Calculated properties

Formula & Case & Method & Remark & Stable charge with the Fermi level at the VBM of amorphous Si3N4 [e] & Stable charge with the Fermi level at the CBM of amorphous Si3N4 [e] \\
\hline
Si dangling bond (backed by three N) near the interface of SiO2 on Si3N4 (model 2) & 2.4 Å into the amorphous Si3N4 from interface 2 & HISS & one site in one model; shallow levels aren't counted & 1 & -1 \\